{"compound": "RaNbO3 (radium niobium oxide)", "space_group": "No. 221", "method": "hybrid DFT (HSE06)", "crystallographic density Dx [g/cc]": 8.70, "energy above the lowest-energy combination of other phases [meV per atom]": 43}